Computed values

CCo$_{2}$SW$_{2}$ (space group Pmn2$_{1}$, #31), +3% strain applied along the [010] axis
functional: SevenNet-0 (machine-learned potential)
ΔE vs. the undeformed cell: 4.772 meV/atom
uniaxial normal stress (compression negative): 4.238 GPa

Hg$_{3}$O$_{6}$S (space group P3$_{1}$21, #152), +2.4% biaxial strain in (0001), no Poisson relaxation
functional: PET-OMat-S+D3(BJ) (machine-learned potential)
ΔE vs. the undeformed cell: 10.59 meV/atom
average in-plane normal stress (+ tensile, − compressive): 4.431 GPa

NaCl-type strontium oxide, +2% [001] uniaxial strain, lateral dimensions fixed
functional: CHGNet 0.3.0 (machine-learned potential)
ΔE vs. the undeformed cell: 2.365 meV/atom
uniaxial normal stress (compression negative): 2.264 GPa

CGe$_{3}$Si$_{4}$ (space group P$\bar{4}$3m, #215), -0.5% strain applied along the [111] axis
functional: MS2
remark: doubtful: it includes the strain energy of another functional's geometry
ΔE vs. the undeformed cell: -0.752 meV/atom

sodium lithium silver sulfide Na$_{6}$LiAgS$_{4}$ (space group C2/m, #12), (010) plane strained biaxially by -2%
functional: PBEsol
ΔE vs. the undeformed cell: 3.210 meV/atom
average in-plane normal stress (+ tensile, − compressive): -1.088 GPa

AgAuF4 (space group I4/mcm), +1% biaxial strain in the (001) plane
functional: vdW-DF-cx
ΔE vs. the undeformed cell: 0.453 meV/atom
average in-plane normal stress (+ tensile, − compressive): 0.463 GPa

ordered Hf$_{0.75}$Zr$_{0.25}$Se$_{1.25}$Te$_{0.75}$ (space group Pm, #6), (001) plane strained biaxially by -1.5%
functional: r2SCAN+rVV10
ΔE vs. the undeformed cell: 4.021 meV/atom
average in-plane normal stress (+ tensile, − compressive): -1.550 GPa

indium gallium aluminum nitride InGaAlN$_{3}$ (space group P3m1, #156), (0001) plane strained biaxially by -1.5%
functional: PBE
ΔE vs. the undeformed cell: 6.416 meV/atom
average in-plane normal stress (+ tensile, − compressive): -5.349 GPa